First-principles data

cassiterite (stannic oxide), substitutional Fe on the Sn site, charge -1, 5 unpaired electrons by PBEsol → Fe–O interatomic distance (4 closest O neighbours) 2.04 angstrom, spring constant along the Fe–O axis for each of the 4 nearest O atoms 2.0 eV/Å², 5th to 6th shortest Fe–O interatomic distance 2.04 angstrom, Fe–O stretching force constant for the 5th to 6th nearest O atoms 1.7 eV/Å²